Formula	System	Functional	Remark	log10 of the pre-exponential factor for product desorption in s⁻¹ at 250 °C	Decadic logarithm of the rate constant for release of the gaseous product from the surface in s⁻¹ at 250 °C
methylated amorphous SiO2 (a model of SiOCH), with 2.8 Si-CH3 and 1.4 OH per nm²	reaction O-H* + GeH4 → O-GeH3* + H2, 1.45 nm² cell, gas at 10 Pa	transition-state theory on r2SCAN+rVV10	not checked against measurements; one patch of a glass that a learned potential made; the slab may have a lower form	12.2	12.5